Formula & Symmetry & System & Theory & Remark & Result \\
\hline
wurtzite aluminum nitride & - & N self-interstitial (N$_{i}$), charge -2, spin 1/2, about Cs symmetry, nucleus: N with 4 Al at 1.82 to 1.97 Å, 2.46 Å from the atom with the most spin & HSE06 & this charge is never the stable one & isotropic ¹⁴N hyperfine coupling a 16.7 MHz; axial ¹⁴N hyperfine coupling b (A∥ = a + 2b) 2.96 MHz; quadrupole coupling eQVzz/h of ¹⁴N -0.74 MHz; field-gradient asymmetry η 0.85; net spin on the atom (in its Voronoi cell) 0.058 electrons; net s spin on the atom (in its PAW sphere) 0.006 electrons \\
MoOBr$_3$/β-Mo$_2$N(001) (mixed Mo/N termination) & - & - & detailed balance with unit sticking on optB88-vdW//rev-vdW-DF2 & the same calculation in rev-vdW-DF2 missed its lab check on binding energies & log10 of the desorption rate constant in s⁻¹ (200 °C) -39.7; log10 of the desorption rate constant in s⁻¹ (300 °C) -29.4; log10 of the desorption rate constant in s⁻¹ (400 °C) -22.1 \\
oxidation of the Ge–Si bond in the SiGe cluster model GeH$_3$-SiH$_3$ by H$_2$O$_2$ in aqueous solution & - & reactants plus 3 explicit H2O, etchant conc. 1 M, multistep oxidative route & PBE0-D3(BJ)/SMD//B3LYP-D4 & this method missed its lab check; ωB97M-V's barriers for Ge and SiGe are far above those from measured etch rates & Gibbs energy barrier at 25 °C (largest rise from the reactants or any minimum reached first) 121.7 kJ/mol; log10 of the Eyring rate per bond in s⁻¹ (25 °C, 1 mol/L of etchant) -8.5 \\
gaseous MoCpCl2 & - & name: dichloro(cyclopentadienyl)molybdenum & B2GP-PLYP-D3(BJ)//ωB97X-D3(BJ) & the doublet is spin-contaminated, so the true gap may differ much & electronic energy of the doublet relative to the quartet 0.23 eV \\
substrate-free 1L-GaS with one adsorbed S atom & - & - & HSE06 & the same atoms are lower as another defect; not checked against measurements & formation energy when neutral (from α-S) 1.54 eV; formation energy when neutral (Ga-rich) 3.09 eV; formation energy when neutral (S-rich) 1.54 eV \\
amorphous In-Ga-Zn oxide (In:Ga:Zn = 2:2:1) & - & In atom (bonded to 5 O at 2.05 to 2.43 Å), defect-free, quenched sample 7 & HSE06 on r2SCAN geometries & such values missed their lab check, which had only other elements; a learned potential made the glass & quadrupole coupling C_Q of ¹¹⁵In 272 MHz \\
polar orthorhombic (Pca21) Hf$_{0.5}$Zr$_{0.5}$O$_2$ with Mg on 3.12% of the cation sites and compensating vacancies on 1.56% of the O sites & - & coherently strained (111) film, +2% biaxial, disorder represented by one Zr$_{16}$Hf$_{15}$MgO$_{63}$ quasirandom cell, single ferroelectric domain, 1-axis long, 3-axis parallel to the fluorite-referenced polarization & r2SCAN+rVV10 & not checked against measurements & elastic constant C44 77 GPa; elastic constant C55 64 GPa; elastic constant C66 103 GPa \\
monoclinic zirconia & - & Rh-for-Zr substitution (RhZr), total spin moment of 1 μB in the -2 charge state and 0 μB in the -3 charge state & r²SCAN & one charge is never the lowest (negative U); such energies were too low in their lab check & vertical emission energy if radiative (electron capture at charge -2) 0.21 eV; vertical photoionization energy (electron release from charge -3) 1.82 eV \\
isolated Mo⁰–Ag⁰ atom pair & - & lowest electronic state found, head-on collision, vs. center-of-mass energy & scalar-relativistic r2SCAN & not checked against measurements & distance of closest approach (at 1000 eV) 0.692 Å; distance of closest approach (at 3000 eV) 0.4912 Å \\
CoSi$_2$ (cobalt disilicide) & Fm-3m, #225 & vacancy-mediated migration of Cu, replacing silicon, with a silicon-site vacancy as its partner & RPBE on r2SCAN geometries & not checked against measurements; a structure wasn't relaxed in its final electronic state; activation energies built on it missed their lab check & migration barrier (in all three dimensions) 1.23 eV; top of the highest hop in which the guest moves (above the lowest guest-vacancy pair) 1.23 eV \\
diffusion of the Al vacancy along the coincidence interface of RuAl(110) with Ti(0001) & - & CSL-type match of 10:18 surface cells, in-plane rotation 5.3°, Ti strain -2.2% and -4.2% & PBEsol & the same calculation in r2SCAN missed its lab check; an idealized interface; metastable, as the host can rebuild around the defect; not relaxed in its magnetic state & migration barrier in the easiest direction minus the bulk's -0.01 eV; migration barrier in the easiest direction minus the bulk's, plus the segregation energy -0.86 eV \\
isolated Rh⁰–Xe⁰ atom pair & - & lowest unrestricted SCF solution located & scalar-relativistic r2SCAN & - & expectation value of S² (1.4 Å apart) 0.75; expectation value of S² (1.5 Å apart) 0.75; expectation value of S² (1.6 Å apart) 0.75; expectation value of S² (1.8 Å apart) 0.75; expectation value of S² (2 Å apart) 0.75; expectation value of S² (2.2 Å apart) 0.75 \\
low-density amorphous structure of InGaZnO$_4$ at 4.75 grams per cubic centimetre & - & Zn atom (bonded to 4 O at 1.92 to 2.01 Å), sample 1, generated by quenching, no defect introduced & LAK on r2SCAN geometries & such values missed their lab check; a learned potential made the glass & quadrupole coupling C_Q of ⁶⁷Zn 18.8 MHz \\
the gas-phase dissociation SnMe2(CF3) → SnMe2 + CF3 & - & - & PBE0-D3(BJ)//ωB97X-D3(BJ) & not checked against measurements & bond dissociation energy at 0 K 1.66 eV \\
model SiOCH: methylated a-SiO$_2$, 2.8 Si-CH$_3$ nm⁻², 1.4 OH nm⁻² & - & reaction tBuCOOH → C5H10O2(CH3)* (in which the surface's Si-C bond parts, with what it took from the surface in brackets; tBuCOOH = pivalic acid), supercell area of 1.45 nm² & HSE06-D3(BJ)//r2SCAN+rVV10 & r2SCAN+rVV10 missed its lab check on barriers; one patch of a glass that a learned potential made; the slab may have a lower form & activation barrier (from the adsorbed state) 3.40 eV; transition-state energy (relative to the separated reactants) 2.47 eV \\
isolated C⁰–Ti⁰ atom pair & - & lowest state found, E(AB) − E(A) − E(B) & scalar-relativistic MP2 & not checked against measurements & interaction energy (0.8 Å apart) 58.82 eV; interaction energy (0.9 Å apart) 31.75 eV; interaction energy (1 Å apart) 15.95 eV; interaction energy (1.1 Å apart) 6.769 eV; interaction energy (1.2 Å apart) 1.438 eV; interaction energy (1.3 Å apart) -1.712 eV \\